{"compound": "bare θ-TaN(0001), ending in Ta", "system": "surface Ta atom (bonded to 3 N, and to 2 O and C of the adsorbate; 0.1 Å above the adsorbate-free surface's top heavy atom) beside reacted HCOOH (split into CH2O (on Ta) and O (on Ta)), 1.12 nm⁻² coverage", "method": "RPBE ΔSCF on r²SCAN+rVV10 geometries", "remark": "its lab check passed, but had no case like this; the surface is metastable, as it has a lower form; its calibration, in a metal, may not carry over; other products may be lower", "binding energy of the Ta 4f7/2 photoemission line (zero at the Fermi level, calibrated using one measured line) [eV]": 23.22}
{"compound": "clean Ta(110) surface", "system": "surface Ta atom (bonded to 10 Ta, and to O of the adsorbate; 0.1 Å above the adsorbate-free surface's top heavy atom) beside reacted AlMe2(OiPr) (split into C5H12AlO (on Ta) and H (on Ta)), 0.81 nm⁻² coverage", "method": "PBEsol ΔSCF on r²SCAN+rVV10 geometries", "remark": "its lab check passed, but had no case like this; other products may be lower", "binding energy of the Ta 4f7/2 photoemission line (zero at the Fermi level, calibrated using one measured line) [eV]": 22.08, "Ta 4f7/2 binding energy shift relative to the substrate peak [eV]": 0.52}